bare W(110) surface, reaction Hf(NMe2)4 → C8H23HfN4* + H* (by C-H scission; Hf(NMe2)4 = tetrakis(dimethylamido)hafnium) at a full inhibitor layer of butylamine (bound by BuNH2 → C4H10N* + ½ H2; 6.1 per nm²), at a gas pressure of 10 Pa, in a 1.48 nm² simulation cell by transition-state theory on r²SCAN+rVV10 (remark: not checked against measurements; from a constrained structure, not a true saddle; the inhibitors move aside, over an unknown barrier; with estimated vibrations) -> activation energy of the reaction from the adsorbed state, from the local Arrhenius slope at 250 °C 6.64 eV, log10(ν / s⁻¹) of the reaction out of the adsorbed state at 250 °C 8.5, log10 of the rate constant from the adsorbed state in s⁻¹ at 250 °C -55.4, log10 of the reactive sticking probability at 250 °C -69.8
amorphous HfO2 on monolayer WSe2, model's only Hf atom bonded to six O and one Se in the amorphous HfO2 in a stack by PBEsol on HSE06+D3(BJ) geometries (remark: atoms' shifts narrowly missed their lab check; one small model of the interface; the frozen core made Hf's shifts 21% too large in test molecules) -> Hf 4f binding energy shift without final-state screening, with zero at the mean line inside the amorphous HfO2 film -0.04 eV
reaction Rh(C2H4)2(Cp)* → Rh(cyclo[CCHCHCHCH])(C2H4)2* + H* on Rh(111) precovered with 3.8 NH per nm², surface cell area 1.57 nm² by optB88-vdW//rev-vdW-DF2 (remark: the same calculation in rev-vdW-DF2 missed its lab check on clean surfaces' barriers) -> E_TS − E_IS, with the adsorbed reactant as initial state 0.61 eV, transition-state energy relative to that on the clean surface, both referenced to the gas phase 0.45 eV
gaseous Zr(iPr)(OMe)3, name: isopropyltrimethoxozirconium by ωB97X-D3(BJ) -> net Hirshfeld charge on the Zr atom 0.80 e, Hirshfeld charge on the isopropyl group -0.17 e, charge on each OCH3 ligand (Hirshfeld) -0.21 e